Simulation summary

r2SCAN run on orthorhombic In2Ag2Au [Aea2, #41], pressurized to 2 GPa finished: a-axis lattice constant = 7.437 Å, unit-cell parameter b = 5.776 Å, c = 9.684 Å, ρ = 10.26 g/cm³, nearest-neighbor distance averaged over all atoms = 2.762 Å, minimum distance from Ag to its nearest neighbors = 2.755 Å
r2SCAN+D3(BJ) run on SnSSe, sheet finished: harmonic average of the effective mass of holes over crystal directions = 0.390 m₀
PBEsol run on CuAl2-type RhZr2, -0.75% equibiaxial strain in (001) (remark: without LO-TO splitting) finished: highest optical phonon frequency at Γ = 208 cm^-1
LDA run on MoCoNi [P3m1] (remark: doubtful) finished: magnetization M = 0.21 μB per atom
PBEsol run on AgCuNiSn [F-43m] finished: electronic density of states near the Fermi level (within about 0.2 eV) = 0.391 states/eV per atom, mean Fermi speed = 8.457 10⁵ m/s
PBEsol run on cubic RuPd3 [Pm-3m, #221] finished: volume per atom = 14.2 Å^3/atom
LDA run on tetragonal Bi2GaTl [P4/mmm, #123] (remark: doubtful) finished: mean Fermi speed = 6.295 10⁵ m/s
HSE06 run on PbSnSTe [C2/m], +1% uniaxial strain along [010] finished: calculated minimum direct band gap = 0.515 eV